DFT results

According to rev-vdW-DF2, a neutral vacant carbon site in Ge7C in P3m1, no. 156 (32-site supercell) has a near-Fermi-level density of states (DOS, window half-width ≈ 0.4 eV) of 0.177 states/eV per atom. At the DFT-LDA level, IrNi3GeSi3 in Pm, no. 6 shows a near-Fermi-level density of states (DOS, window half-width ≈ 0.4 eV) of 0.289 states/eV per atom. According to PBE+D3(BJ), hafnium(IV) telluride in P-3m1, no. 164 has a near-Fermi-level density of states (DOS, window half-width ≈ 0.4 eV) of 0.279 states/eV per atom. According to vdW-DF2, 1T-PtSSe (remark: doubtful) has a near-Fermi-level density of states (DOS, window half-width ≈ 0.4 eV) of 0.189 states/eV per atom. At the AM05 level, ordered W0.5Mo0.5GeSi in Amm2, no. 38 shows a near-Fermi-level density of states (DOS, window half-width ≈ 0.4 eV) of 0.199 states/eV per atom. At the AM05 level, tantalum at the titanium position in rock-salt titanium(IV) carbide (1 in every 16 substituted) shows a near-Fermi-level density of states (DOS, window half-width ≈ 0.4 eV) of 0.174 states/eV per atom. At the AM05 level, yttrium nickel borocarbide in Fmmm, no. 69 shows a near-Fermi-level density of states (DOS, window half-width ≈ 0.4 eV) of 0.422 states/eV per atom. At the GGA-PBE level, tungsten at the hafnium position (site 1 of 2) in ordered Hf0.8Zr0.2C in R-3m, no. 166 (doped with 8.33% tungsten) shows a near-Fermi-level density of states (DOS, window half-width ≈ 0.4 eV) of 0.192 states/eV per atom. At the r²SCAN level, gallium at the germanium position in GePbCSn in R3m, no. 160 (doped with 25% gallium) shows a near-Fermi-level density of states (DOS, window half-width ≈ 0.4 eV) of 0.213 states/eV per atom. At the WC level, a neutral Co-on-Fe antisite in B2 CoFe in Pm-3m (32-atom cell) shows a near-Fermi-level density of states (DOS, window half-width ≈ 0.4 eV) of 0.762 states/eV per atom, a spin polarization around the Fermi energy of -57.28 %, a total spin moment per cell of 71.19 μ_B and a maximum local spin moment of 2.811 μ_B. According to r²SCAN, Hf substituting for Nb in TaNbAl6 in Cmmm (under -0.75% of biaxial strain in the (010) plane ({001} on the underlying tetragonal axes), 1 in 4) has a near-Fermi-level density of states (DOS, window half-width ≈ 0.4 eV) of 0.174 states/eV per atom. According to GGA-PBEsol, NaCl-type aluminium arsenide has a near-Fermi-level density of states (DOS, window half-width ≈ 0.4 eV) of 0.364 states/eV per atom. According to optB88-vdW, dinickel boride in I4/mcm, no. 140 has a near-Fermi-level density of states (DOS, window half-width ≈ 0.4 eV) of 0.646 states/eV per atom. At the r2SCAN+SOC level, VW2Ge3Si3 in Cm, no. 8 shows a near-Fermi-level density of states (DOS, window half-width ≈ 0.4 eV) of 0.274 states/eV per atom. At the DFT-LDA level, NbSe2 in P63/mmc shows a near-Fermi-level density of states (DOS, window half-width ≈ 0.4 eV) of 0.596 states/eV per atom. According to PBE+D3, indium at the aluminum position (next to 12 Al) in ZnAl2 in P-3m1, no. 164 (1 in every 16 substituted) has a near-Fermi-level density of states (DOS, window half-width ≈ 0.4 eV) of 0.381 states/eV per atom. According to GGA-PBEsol, nitrogen at the carbon position (next to 3 Hf and 3 Nb) in TiHfNbC3 in P3m1, no. 156 (doped with 16.7% nitrogen) has a near-Fermi-level density of states (DOS, window half-width ≈ 0.4 eV) of 0.272 states/eV per atom. According to r2SCAN+D3(BJ), arsenic at the selenium position in HfSSe in P-6m2, no. 187 (1 in every 8 substituted) (remark: doubtful) has a near-Fermi-level density of states (DOS, window half-width ≈ 0.4 eV) of 0.230 states/eV per atom. At the GGA-PBEsol level, arsenic at the sulfur position (site 4 of 4) in ordered SnS1.25Te0.25Se0.5 in Cm, no. 8 (1 in every 10 substituted) shows a near-Fermi-level density of states (DOS, window half-width ≈ 0.4 eV) of 0.211 states/eV per atom. According to optB88-vdW, phosphorus at the nitrogen position (next to 2 Nb and 4 Ta) in Nb2TaCN2 in I4mm, no. 107 (1 in every 10 substituted) has a near-Fermi-level density of states (DOS, window half-width ≈ 0.4 eV) of 0.395 states/eV per atom. According to GGA-PBE, 1T-tantalum(IV) selenide in P-3m1, no. 164 (at a (0001) biaxial strain of -3%) has a near-Fermi-level density of states (DOS, window half-width ≈ 0.4 eV) of 0.440 states/eV per atom. According to GGA-PBE, HfTiSi2 in Pmc21 (remark: doubtful: the average over energy may be far from the value at the Fermi level itself, and can even change the other way) has a near-Fermi-level density of states (DOS, window half-width ≈ 0.4 eV) of 0.371 states/eV per atom. According to GGA-PBE, a neutral vacant magnesium site in MgAg2Al in Fm-3m, no. 225 (32-site supercell) has a near-Fermi-level density of states (DOS, window half-width ≈ 0.4 eV) of 0.252 states/eV per atom. According to r²SCAN, a neutral Li vacancy in Heusler LiPd2Ge in Fm-3m (32-atom cell) has a near-Fermi-level density of states (DOS, window half-width ≈ 0.4 eV) of 0.460 states/eV per atom. According to GGA-PBE, Ti substituting for V in VO in I4/mmm (1 in 16) (remark: doubtful) has a near-Fermi-level density of states (DOS, window half-width ≈ 0.4 eV) of 0.529 states/eV per atom and a total spin moment per cell of 1.189 μ_B. According to RPBE, a neutral palladium interstitial in fcc palladium (27-site supercell) (remark: doubtful) has a near-Fermi-level density of states (DOS, window half-width ≈ 0.4 eV) of 1.513 states/eV per atom. At the GGA-PBE level, a neutral vacant tungsten site in WCu in P4/mmm, no. 123 (32-site supercell) shows a near-Fermi-level density of states (DOS, window half-width ≈ 0.4 eV) of 0.761 states/eV per atom. According to GGA-PBEsol, Hf2TiCN2 in P3m1 has a near-Fermi-level density of states (DOS, window half-width ≈ 0.4 eV) of 0.297 states/eV per atom. At the GGA-PBEsol level, a neutral vacant carbon site in Zr4CN3 in R-3m, no. 166 (32-site supercell) shows a near-Fermi-level density of states (DOS, window half-width ≈ 0.4 eV) of 0.308 states/eV per atom. According to DFT-LDA, a neutral vacant niobium site (site 6 of 8) in Nb4CP3 in P3m1, no. 156 (48-site supercell) has a near-Fermi-level density of states (DOS, window half-width ≈ 0.4 eV) of 0.447 states/eV per atom. According to GGA-PBEsol, boron at the nitrogen position (next to 3 Mo and 3 W) in TaWMo2N4 in P3m1, no. 156 (doped with 6.25% boron) has a near-Fermi-level density of states (DOS, window half-width ≈ 0.4 eV) of 0.331 states/eV per atom. According to DFT-LDA, ordered HfSSe0.5Te0.5 in P3m1, no. 156 (remark: doubtful: the average over energy may be far from the value at the Fermi level itself, and can even change the other way) has a near-Fermi-level density of states (DOS, window half-width ≈ 0.4 eV) of 0.217 states/eV per atom.